crystal, space group, case, method, result
Ni₃Ru, Pm3̄m, keeping the RuPd₃ lattice, r²SCAN, magnetic moment 1.28 μB per atom
IrRhSrGe₂, I4̄m2, +1.5% (110) biaxial strain, vdW-DF-cx, V/N 19.3 Å³ per atom